When (EtCp)2Ru on the bare (111) face of Pd (undissociated, 0.95 molecules/nm²) is calculated with vdW-DF2 (remark: partly dissociated, with a bond stretched by over 18%), the shortest bond from adsorbate Ru to surface Pd is 2.70 Å.